DFT results

With r²SCAN, we obtain for As hopping between interstitial positions in rhombohedral perovskite lanthanum aluminum oxide (path: the lowest for long-range travel, charge -1) (remark: rough, as the host's stress is far from linear; depends on the cell's size; a rival form or path lies close; not checked against measurements) a migration barrier at a hydrostatic volume change of -1.5% of 1.209 eV, a migration barrier at a hydrostatic volume change of +1.5% of 0.928 eV and a migration barrier at -1% strain under uniaxial stress along [100] in the most favourable orientation of 1.185 eV.